ωB97M-V//r2SCAN+rVV10 predicts that tricarbonyl(2,3-dimethylbutadiene)ruthenium adsorbed on a full inhibitor layer of acetic acid (bound by AcOH + OH* → C2H3O2* + H2O; 3.4 per nm²), less one molecule per cell, on a-SiO2 (4.1 OH/nm²) (surface cell area 1.45 nm²) (remark: not checked against measurements; one patch of a glass that a learned potential made; the slab has a lower form) has a ΔE_ads for the molecularly adsorbed state (negative = stable) of -0.78 eV.